formula & system & theory & remark & quadrupole coupling C_Q of ⁷¹Ga [MHz] \\
\hline
a-Ga-Zn-O (cation ratio Ga:Zn = 1:1) & Ga atom (bonded to 4 O at 1.84 to 1.87 Å) (the lower in coupling of 2 such), no defects, quench #7 & r2SCAN with semicore states & such values missed their lab check; a learned potential made the glass & 7.8 \\